We ran r2SCAN+U on BaCe2O6Th [P-3m1, no. 164] (remark: the magnetic order is undecided) and found that its largest local moment is 0.91 μB, its volume magnetization μ0M is 0.14 T and its energy change from FM to the most stable non-FM ordering is 0.0 meV per magnetic atom. We ran DFT-PBE on RbSe2Ti [R-3m, no. 166] and found that its largest local moment is 0.81 μB, its volume magnetization μ0M is 0.00 T, its abs((N_↑ − N_↓)/(N_↑ + N_↓)) at EF is 0.0 % and its energy change from FM to the most stable non-FM ordering is -1.2 meV per magnetic atom. When Fe2NiO6V [P21, no. 4] is calculated with DFT (r2SCAN), the largest local moment is 3.69 μB, the volume magnetization μ0M is 0.00 T and the energy change from FM to the most stable non-FM ordering is -181 meV per magnetic atom. When LaO3W [Pnma, no. 62] is calculated with r2SCAN+U, the largest local moment is 1.40 μB, the volume magnetization μ0M is 0.00 T and the energy change from FM to the most stable non-FM ordering is -127 meV per magnetic atom. When O4OsRb2 [P-62m, no. 189] is calculated with DFT (r2SCAN), the largest local moment is 0.62 μB, the volume magnetization μ0M is 0.00 T and the energy change from FM to the most stable non-FM ordering is -189.3 meV per magnetic atom. When CrF6Li3 [P-31m, no. 162] is calculated with r2SCAN+U (remark: the magnetic order is undecided), the largest local moment is 2.37 μB, the volume magnetization μ0M is 0.31 T and the energy change from FM to the most stable non-FM ordering is 0.0 meV per magnetic atom. When CoGeNp [Pnma, no. 62] is calculated with DFT (r2SCAN), the largest local moment is 3.53 μB, the volume magnetization μ0M is 0.57 T and the abs((N_↑ − N_↓)/(N_↑ + N_↓)) at EF is 30 %. We ran DFT (r2SCAN) on Al2Fe2Rh [I4/mmm, no. 139] (remark: the magnetic order is undecided) and found that its largest local moment is 2.56 μB, its volume magnetization μ0M is 0.85 T, its abs((N_↑ − N_↓)/(N_↑ + N_↓)) at EF is 41 % and its energy change from FM to the most stable non-FM ordering is 1 meV per magnetic atom.